Calculated properties

Compound & Symmetry & Functional & Volume [Å3/atom] \\
\hline
PbBi₂MgTi₂O₉ & No. 158 & HSEsol & 12.2 \\
InSnI₃ & No. 62 & r²SCAN+rVV10 & 39.3 \\